[r2SCAN+rVV10] (20-21)-oriented 4H-carborundum surface (remark: may be polar): surface energy = 3.68 J/m2; vs observed: SiC (hexagonal, P63mc): mean surface energy = 3 J/m²
[PBEsol] (10-12)-oriented intermetallic Ho5Tl4 surface [No. 193] (remark: perhaps lowered by a distortion): surface energy = 1.10 J/m2